DFT results

the gas-phase reaction Si(CH3)3(N(CH3)2) + SiH3OH → Si(CH3)3(OSiH3) + HN(CH3)2 (second reactant: a molecular model of a lone silanol, in its smallest model; surface modeled: silica) was studied in ωB97X-D3(BJ), where its newly formed Si–O bond distance in product 1 equals 1.66 Å, its MBO(Si–O) for the new bond in the first product equals 1.06, its q(Si) at the reaction center of product 1 (Hirshfeld) equals 0.46 e, its H–N internuclear separation for the new bond in the second-listed product equals 1.01 Å and its Mayer's bond order for the new hydrogen-nitrogen bond in the second-listed product equals 0.98. An O atom (neighbours Ga at 1.82 Å (which has 4 O), In at 2.11 Å (5 O), In at 2.12 Å (4 O); 2.46 Å from the defect) at an O vacancy holding one H (charge 0; as H on metal; the missing O was bonded to 1 In, 1 Ga and 1 Zn; nearest metals Zn at 1.7 Å, In at 2.1 Å, Ga at 2.5 Å, Zn at 3.2 Å and Zn at 3.5 Å) in a-InGaZnO$_4$ model prepared by cooling at 270 K/ps was studied in LAK on r²SCAN geometries (remark: a learned potential made the glass; this form is never the stable one in HSE06), where its atomic s spin population ρ$_s$ in the PAW sphere equals 0.004 electrons and its on-site p spin magnetisation within the PAW radius equals 0.057 electrons. Within BEEF-vdW on rev-vdW-DF2 geometries, an ordered monolayer of the alkyne C10H18 (R-C≡CH → RCC* + ½ H2, R = octyl) on clean Cu(100) (molecules packed at 5.26 per nm², 2 to a cell) (remark: this kind of calculation missed its lab check; such changes were mostly too negative) is found to have a Φ$_{coated}$ − Φ$_{uncoated}$ of -1.85 eV. A Zn atom (bonded to 4 O; 3.72 Å from the defect) at an O vacancy (charge +2; the missing O was bonded to 1 In, 1 Ga and 1 Zn; nearest metals Zn at 2.4 Å, In at 2.9 Å, Ga at 3.2 Å, Ga at 3.3 Å and Ga at 3.4 Å) in amorphous InGaZnO_x (In/Ga/Zn molar ratio 1/3/2) was studied in DFT (r2SCAN) (remark: such values missed their lab check; a learned potential made the glass; the sign means little, as η is near 1), where its ⁶⁷Zn quadrupole coupling constant (C_Q) equals -12.5 MHz and its electric field gradient asymmetry parameter equals 0.90. The band of the bend of OH bonded to Si (mixed with the motion of the slab's own bonds; the lower in wavenumber of 2 such; one mode per cell) at the reacting site before the step O-H* + O-MoCl4* → (O)2MoCl3* + HCl (earlier: MoCl5 binds at O-H and loses Cl as HCl) on amorphous SiO$_2$ with 4.1 OH/nm² (supercell cross-section 1.5 nm²) was studied in rev-vdW-DF2 (remark: not checked against measurements; one small patch, and a learned potential made the glass; less sure, as it couples to atoms that were held), where its infrared band strength per cell for out-of-plane polarisation equals 28 km/mol. Within r²SCAN+rVV10, interstitial O at the coincidence interface of Al-terminated θ-CuAl2(001) with two sheets of graphene (one solute atom per 1.08 nm², matched at 3:20 surface cells, rotated by 15°, graphene strained by 3.5% and -0.4%) (remark: not checked against measurements; an idealized interface, with no sites tried inside the graphene) is found to have a free-surface segregation energy from an interstitial site in bulk CuAl2 (negative if bound) (solute on the graphene fracture surface) of 4.86 eV. the Cl-loss channel forming Ta(SiCl$_3$)Cl$_3$⁻ in DEA to gaseous Ta(SiCl$_3$)Cl$_4$ was studied in B2GP-PLYP-D3(BJ)//ωB97X-D3(BJ) (remark: not checked against measurements), where its thermodynamic threshold energy at 0 K equals 1.29 eV. Within BEEF-vdW on rescaled rev-vdW-DF2 geometries, substitutional Sn at the W site 3.1 Å below the Si-terminated (112) surface of tetragonal WSi$_2$ (remark: the same calculation in rev-vdW-DF2 missed its lab check on pure metals; metastable, as a structure with a displaced host atom lies lower) is found to have a formation energy of substitutional Sn on the W site (relative to bulk solid α-Sn and W) of 3.94 eV and a ΔE$_{seg}$ (this site minus the equivalent site at 5.1 Å depth) of -0.72 eV.